DFT results

r2SCAN+D3(BJ)-ATM predicts that FrVTe2 in C2/c has a maximum site-projected spin moment of 2.093 Bohr magnetons. HSE06+D3(BJ) gives In_{i}^{0} in Ga1 In5 S3 Se3 in No. 1 (36-atom cell, chemical potentials of the pure elements) (remark: doubtful: it includes the strain energy of another functional's geometry) a defect formation enthalpy ΔHf of 1.72 eV. DFT (PBEsol) gives Ga_{Fe} (site 1 of 2) in Cs7 F15 Fe4 in No. 14 (1-in-8 replacement) a net spin magnetisation per cell of 27 Bohr magnetons and a maximum site-projected spin moment of 3.419 Bohr magnetons. DFT (PBEsol) gives the (100) surface of Nb6NiCu in I4/mmm (9.3 Å film) an average DOS within approximately ±0.2 eV of the Fermi level of 1.031 states/eV per atom. r2SCAN+SOC gives the (100) surface of BaAg2Zn2 in I4/mmm (7.1 Å film) a specific surface energy of 0.69 J/m². r2SCAN meta-GGA predicts that the Mg2 Sc1 Zn1 (100) surface in No. 139 (11.3 Å thick film) has a vacuum work function of 3.67 eV. HSE06 hybrid DFT predicts that Pt substituting for Ag in AgGa2Al5 in C2/m (1 in 4) has an average DOS within approximately ±0.4 eV of the Fermi level of 0.301 states/eV per atom. DFT (PBEsol) predicts that Rb substituting for K (8-fold site) in K3NbO8 in I-42m (1 in 12) has a substitutional energy of 0.06 eV. DFT (PBEsol) predicts that La substituting for Hf in Hf4Co7Ge6 in Im-3m (1 in 8) has a substitutional energy of 1.44 eV. optB86b-vdW predicts that W3ReSe7Te in Pm (remark: doubtful: it includes the strain energy of another functional's geometry) has a formation energy per atom of -0.36 eV/atom. HSE06 hybrid DFT predicts that the Cu2 Ta1 Zn3 (110) surface in No. 123 (4.0 Å thick film) (remark: doubtful) has an average DOS within approximately ±0.2 eV of the Fermi level of 0.369 states/eV per atom. r2SCAN meta-GGA gives W_{V} (4-fold site) in Mg1 O10 V4 in No. 2 (1-in-8 replacement) a unit cell dimension a of 5.009 angstrom, a cell length b of 5.287 angstrom, a unit-cell edge length c of 7.796 angstrom, a ⟨d⟩ from the doped site to its 4 NNs of 1.777 angstrom and a relative variation of the volume per atom of 2.266 %. r2SCAN meta-GGA gives In1 Mg1 Ni2 in No. 194 a unit cell dimension a of 4.276 angstrom, a unit-cell edge length c of 7.583 angstrom, a crystal density of 7.094 g/cm³, an average nearest-neighbor distance of 2.489 angstrom and a closest atom–atom distance of 2.401 angstrom. DFT (PBEsol) predicts that V_{Cd}^{0} in Cd1 Pb1 Sn2 Te4 in No. 10 (32-atom cell, chemical potentials of the pure elements) (remark: doubtful) has a defect formation enthalpy ΔHf of 0.97 eV. DFT (PBEsol) gives a neutral Sb vacancy (site 5 of 7) in In7GaAsSb7 in Cm (48-atom cell) a mean radial displacement of the defect's first coordination shell (positive outward) of -0.602 angstrom and a maximum displacement of a host atom from its unrelaxed position of 0.845 angstrom. DFT (PBEsol) gives the Ag2 O2 Pd1 (110) surface in No. 12 (5.6 Å thick film) an E_vac − E_CBM of 5.50 eV. DFT (PBEsol) gives ScVPd14 in P4/mmm an average DOS within approximately ±0.4 eV of the Fermi level of 1.125 states/eV per atom, a DOS spin polarization near EF of 3.82 % and a maximum site-projected spin moment of 0.402 Bohr magnetons. LDA+SOC predicts that Li substituting for Ag in Ag4In in I4/m (25% Li) has an average DOS within approximately ±0.4 eV of the Fermi level of 0.277 states/eV per atom. PET-MAD-S 1.6+D3(BJ) (machine-learned potential) predicts that Mg1 S2 Se2 Ta2 in No. 58 has a formation energy per atom of -1.26 eV/atom. HSE06 hybrid DFT gives As_{O} in rhombohedral bismuth ferrite in No. 161 (1-in-18 replacement) (remark: doubtful: the moment doesn't fit the electron count, so bands are partly filled on this k-mesh) a calculated max. energy gap near EF of 0.766 eV, a calculated gap between the highest occupied and lowest unoccupied levels of 0.000 eV, a net spin magnetisation per cell of 0.500 Bohr magnetons and a maximum site-projected spin moment of 4.114 Bohr magnetons. HSE06 hybrid DFT gives the (100) surface of Cs2AuMnBr6 in I4/mmm (7.7 Å film) a calculated VBM–CBM gap of 1.91 eV. r2SCAN meta-GGA gives Ca4 Ir1 Zn1 in No. 15 a calculated VBM–CBM gap of 0.00 eV. r2SCAN+D3(BJ) gives the ordered MgZr0.5Ti0.5 (110) surface in No. 99 (4.2 Å thick film) a specific surface energy of 1.46 J/m². r2SCAN meta-GGA gives As_{Ge} in half-Heusler VCoGe (1-in-8 replacement) a substitutional energy of 0.05 eV.